Simulation summary

| Compound | Symmetry | Case | experiment | Method | Result |
|---|---|---|---|---|---|
| FeB-type TiSi | Pnma | - | - | GGA-PBEsol | density of states N(E) averaged over approximately EF ± 0.2 eV 0.312 states/eV per atom |
| Ge2Sb2Te5 | Cm | - | Ge2Sb2Te5 (layered tetradymite-like, P-3m1): formation enthalpy = -96.16 kJ/mol, or -0.1107 eV/atom (298 K, silver-saturated, extrapolated from 455-505 K, EMF of galvanic cells) | LDA | ΔHf -0.1 eV atom⁻¹ |
| delta-NW(11-20) surface | No. 187 | thickness t = 7.2 Å | - | r²SCAN | surface energy γ 2.0 J/m^2 |
| ordered ScSbSeS0.5Te1.5 | - | isolated sheet | - | PET-OMat-S (machine-learned potential) | ΔHf -0.8 eV atom⁻¹ |